DFT results

1. Sn3SeTe2 (I4/mmm), +5.4% shear strain between [001] and [100]: GGA-PBEsol energy difference ΔE with respect to the unstrained lattice 3.964 meV/atom, shear stress 0.745 GPa
2. Ba3AsPO8 (#160), +4.5% uniaxial strain along [0001], other dimensions held: HSE06@PBE theoretical energy gap 6.14 eV
3. B2PN, sheet, -3% biaxial strain in its plane: AM05 (remark: without LO-TO splitting) highest phonon wavenumber at q = 0 (without LO–TO splitting) 1416 1/cm
4. Sc2Ge2Se2S3 (P3m1), +1% biaxial strain in the (0001) plane: rVV10 volume 22.9 A^3/atom